Calculated properties

low-density a-InGaZnO4 model with ρ = 5.53 g·cm⁻³, O atom (bonded to 2 In and 1 Zn at 1.90 to 2.09 Å), defect-free, quenched sample 4
functional: r²SCAN
remark: such values missed their lab check; a learned potential made the glass
¹⁷O quadrupolar coupling constant C_Q: 2.56 MHz
EFG tensor asymmetry: 0.74

amorphous indium gallium zinc oxide with an atomic ratio of In:Ga:Zn = 2:1:2, O atom (bonded to 2 In and 1 Zn; 2.73 Å from the defect) at an O vacancy holding one H (charge -1; as H on metal; the missing O was bonded to 3 In and 1 Ga; nearest metals Ga at 1.6 Å, In at 2.2 Å, In at 2.4 Å, In at 2.5 Å and Ga at 3.4 Å)
functional: LAK on r2SCAN geometries
remark: such values missed their lab check; a learned potential made the glass; the structure isn't a minimum in HSE06; it may ionize in a larger cell; metals trap two of the electrons, and in HSE06 such forms are almost never as stable as charge +1
¹⁷O quadrupolar coupling constant C_Q: 3.91 MHz